DFT results

tin oxide (Sn$_{3}$O$_{4}$) (#41) was studied in HSE06, where its calculated direct gap E$_{g}$^dir equals 2.32 eV.
beryllium indium telluride (BeIn$_{2}$Te$_{4}$) (#121) was studied in HSE06, where its calculated direct gap E$_{g}$^dir equals 1.54 eV.
Within HSE06, cesium potassium phosphide (CsK$_{2}$P) (#225) is found to have a calculated direct gap E$_{g}$^dir of 2.10 eV.
Within HSE06, sodium gallium bromide (NaGaBr$_{3}$) (#148) is found to have a calculated direct gap E$_{g}$^dir of 4.03 eV.